Compound & Symmetry & Method & Result \\
\hline
TlReO4 & I41/a & r²SCAN & ion-clamped dielectric constant 3.56; lowest zone-centre optical mode frequency 39 cm⁻¹; frequency of the highest optical mode at the Γ point (LO–TO splitting included) 987 cm⁻¹ \\
NaGaTe2 & I-42d & r²SCAN & net magnetic moment μ 0.0 Bohr magnetons per atom \\